Computed values

| crystal | symmetry | system | functional | remark | result |
|---|---|---|---|---|---|
| zinc-blende GaP | F-43m | P on Ga's site, net spin 0 μB at charge 0 and 1 μB at charge -1 | HSE06 | such barriers missed their lab check, and real ones can be far lower | classical electron-capture energy barrier from the crossing of the configuration-coordinate curves, initial charge 0 0.00 eV; Marcus barrier height for electron trapping at the defect with charge 0 0.00 eV |
| In-Zn-O in the amorphous phase (In:Zn at. ratio 1:5) | - | Zn atom (neighbours O at 1.94, 1.97 and 2.09 Å; H at 1.66 Å; nearest metal Zn at 2.46 Å; 1.66 Å from the defect) at interstitial H (charge -1; as H on metal; nearest metals Zn at 1.7 Å, Zn at 1.7 Å, Zn at 2.6 Å, In at 2.6 Å and In at 3.3 Å) | LAK ΔSCF on r2SCAN geometries | not checked against measurements; a learned potential made the glass; usually not the lowest form at this charge; without the cell's charged background, about 0.2 eV higher per unit of positive charge | EB(Zn 2p) − ⟨EB(Zn 2p, defect-free film)⟩ 0.46 eV |
| In-Zn-O in the amorphous phase (In:Zn at. ratio 1:1) | - | O atom (bonded to 2 In and 2 Zn at 2.00 to 2.29 Å), non-defective cell, melt-quench realization 6 | r2SCAN | such values missed their lab check; a learned potential made the glass | C_Q(¹⁷O) -2.88 MHz; η (EFG) 0.62 |
| Ga-Zn-O in the amorphous phase (Ga:Zn at. ratio 2:1) | - | O atom (bonded to 2 Ga and 1 Zn; 3.13 Å from the defect) at an O vacancy holding one H (charge -1; as H on metal; the missing O was bonded to 2 Ga and 1 Zn; nearest metals Ga at 1.4 Å, Zn at 1.8 Å, Ga at 2.2 Å, Ga at 3.1 Å and Ga at 3.2 Å) | r2SCAN | such values missed their lab check; a learned potential made the glass; metals trap two of the electrons | C_Q(¹⁷O) 4.16 MHz; η (EFG) 0.19 |
| α-cristobalite SiO2(101) with 4.9 single silanols per nm² | - | reaction O-SiCl3* + H2O + pyridine → O-SiCl2(OH)* + pyridine·HCl (co-reactant's ligand exchange; following O-H* + SiCl4 → O-SiCl3* + HCl; the grafted Si is bonded to one O of the surface), 1.63 nm² cell | rev-vdW-DF2//r2SCAN+rVV10 | r2SCAN+rVV10 missed its lab check on barriers; a higher saddle may lie on the way; the saddle covers only a later part of the step | ΔE‡ relative to the adsorbed reactants 0.24 eV; ETS relative to the separated reactants -1.44 eV; overall ΔE‡ including the desorption step (greatest rise from any state to any that follows it) 1.41 eV |
| cubic In2O3 | - | Ti–vacancy complex (Ti_In–V_In), charge -2, on the In site with 6 O at 2.18 Å and the In site with 6 O at 2.13 to 2.23 Å, atom: Ti with 6 O at 1.82 to 2.23 Å, part of the defect | PBEsol ΔSCF on r2SCAN geometries | such values missed their lab check, which had only other elements | Ti 2p binding energy minus that of titanium substituting for indium in charge state +1 -1.24 eV |
| regular O atom near the interface of SiO2 on Si0.5Ge0.5(001) strained to Si | - | 0.3 Å into the Si0.5Ge0.5 from interface 1, total charge +1, reaction: H in a bond of the channel → H on the interface's O | HSE06 | one path at one site in one model; more than one step, with one saddle converged; not checked against measurements | activation energy of the forward reaction 1.66 eV; reverse energy barrier 1.49 eV |
| 4H-CSi | P6_3mc, no. 186 | Au interstitial (Au_i), 4H polytype, charge +2, spin 1/2, about Cs symmetry, nucleus: Si with 4 C at 1.83 to 1.90 Å, 1.83 Å from the atom with the most spin | r2SCAN on HSE06 geometries | the isotropic part lacks core polarization | isotropic ²⁹Si hyperfine parameter A_iso 20.1 MHz; anisotropic ²⁹Si hyperfine constant b (A∥ = a + 2b) 0.12 MHz |
| B2Hf | P6/mmm, no. 191 | Ir incorporated on the Hf sublattice (Ir_Hf) | r2SCAN | not checked against measurements; may not be converged with the cell's size | solution energy of Ir relative to bulk Ir and bulk Hf 5.61 eV |
| ordered Hf0.5Zr0.5O2 | Pc, no. 7 | Al–Si complex (Al_Hf–Si_Hf), polar orthorhombic phase, Hf and Zr in alternate (001) planes, charge -1, atom: Al with 6 O at 1.88 to 2.01 Å, part of the defect | HSE06 ΔSCF on r2SCAN geometries | such values missed their lab check, which had only other elements | Al 2p binding energy minus that of aluminum substituting for hafnium in charge state -1 -0.17 eV |
| a 4-atom Mg cluster on bare TiC(100) | - | lowest form found, unreacted with the surface | RPBE | the same calculation in r2SCAN+rVV10 missed its lab check; a much lower form may have been missed | per-atom dissociation energy of the supported cluster into isolated adatoms 0.58 eV; detachment energy of one atom to an isolated adatom 0.91 eV; formation energy per atom with respect to bulk metal 0.29 eV; binding energy per atom relative to free atoms (positive = bound) 1.04 eV; splitting energy into 2-atom + 2-atom adsorbed clusters 1.02 eV |
| bare GaN(10-10) surface | - | surface Ga atom (bonded to 3 N, and to N of the adsorbate; level with the adsorbate-free surface's top heavy atom) beside intact adsorbed SiH3(NiPr2), adsorbed at an areal density of 1.01/nm² | PBEsol ΔSCF on r2SCAN+rVV10 geometries | its lab check passed, but had no case like this; its calibration, in a metal, may not carry over; at best metastable, as a reacted form is lower | Ga 2p3/2 core ionization energy (relative to the vacuum level of the surface with no adsorbate, calibrated using one experimental peak) 1121.84 eV |
| bare anatase-phase TiO2 (101) substrate | - | surface Ti atom (bonded to 5 O, and to Cl of the adsorbate; 0.8 Å below the adsorbate-free surface's top heavy atom; one of 3 alike) beside intact adsorbed TiCl4, adsorbed at an areal density of 0.86/nm² | HSE06 ΔSCF on r2SCAN+rVV10 geometries | its lab check passed, but had no case like this; less sure, as electrons probably drifted into a level that the hole pulls down; less sure for a transition metal in a compound | ΔBE(Ti 2p3/2) vs. the substrate peak -0.05 eV |
| In-Zn-O in the amorphous phase (In:Zn at. ratio 1:3) | - | O atom (bonded to 1 In and 3 Zn; 2.94 Å from the defect) at interstitial H (charge -1; as H on metal; nearest metals In at 1.8 Å, Zn at 2.5 Å, Zn at 2.6 Å, Zn at 2.7 Å and Zn at 3.2 Å) | r2SCAN | such values missed their lab check; a learned potential made the glass; usually not the lowest form at this charge | C_Q(¹⁷O) -2.23 MHz; η (EFG) 0.45 |
| monoclinic Ga2O3 | - | Fe–Hf complex (Fe_Ga–Hf_Ga), energetically preferred configuration in each charge state | r2SCAN | the supercell may bias an open shell's anisotropy; not checked against measurements | linear strain dependence of the formation energy under in-plane biaxial tension on (001), defect charge +1, Fermi level pinned at the valence band edge -145 meV/%; strain derivative of the defect formation energy under uniaxial tension along [100], charge state +1, Fermi level at the VBM -27 meV/% |
| aminated monoclinic HfO2(001) (bridging NH2: 3.8 nm⁻², bridging OH: 3.8 nm⁻²) | - | Cl atom (bonded to B; accepting an H bond from N; one of 2 alike) of intact adsorbed BCl3, adsorbed at an areal density of 0.95/nm² | r2SCAN ΔSCF on r2SCAN+rVV10 geometries | its lab check passed, but had no case like this; the surface is metastable, as it has a lower form | Cl 2p3/2 core ionization energy (relative to the vacuum level of the surface with no adsorbate, calibrated using one experimental peak) 203.50 eV |